First-principles data

Within HSE06 hybrid DFT, the (0001) surface of MgInAlF6 (space group P312) (ending in half a plane of In over 3 F, from the bulk band edges) is found to have an ionization potential of 6.57 eV.
Within HSE06 hybrid DFT, a nitrogen substitutional on sulfur (NS) in BaTb₂S₄ (space group Pnma) (Wyckoff 4c, x = 0.08, y = 0.25, z = 0.58) (remark: 4f levels left out) is found to have a transition level above valence band (+2/+1) of 0.71 eV, a transition level below conduction band (+2/+1) of 1.87 eV, a transition level above valence band (+1/-1) of 0.74 eV and a transition level below conduction band (+1/-1) of 1.84 eV.
Within r2SCAN+rVV10, the (001) surface of SrZrSe₃ (space group Pnma) (outermost layer Se, subsurface Sr, from the bulk band edges) is found to have an ionization potential of 4.83 eV.
Within HSE06 hybrid DFT, SrAsSe₂F (space group P4/nmm) is found to have a theoretical layer band gap of 0.41 eV.